Computed values

| compound | space group | system | method | result |
|---|---|---|---|---|
| InHgO | Pmmm | at 15 GPa | PBEsol | near-Fermi-level density of states (DOS, window half-width ≈ 0.4 eV) 0.351 states/eV per atom |
| CoPdGeSi | Pm | - | PBE | crystallographic density D_x 7.809 g/cm^3; average nearest-neighbor distance ⟨d_NN⟩ 2.371 Å; unit cell dimension a 5.497 Å; unit cell dimension b 3.356 Å; cell length c 6.134 Å; conventional unit cell angle β 90.19 deg |